We ran PBE+D3(BJ) on K2BiSbO6 (space group R3, #146) (remark: doubtful: it includes the strain energy of another functional's geometry) and found that its ΔH_mix relative to KSbO3 (R-3) and KBiO3 (R-3) is 2.3 meV per atom.